Simulation summary

Compound, Symmetry, Case, Method, Energy difference ΔE with respect to the unstrained lattice [meV/atom], "Average in-plane normal stress (+ tensile, − compressive) [GPa]"
tetragonal CuAgHgSnS₄, I4̄, +0.75% biaxial strain parallel to (001), r²SCAN, 0.443, 0.408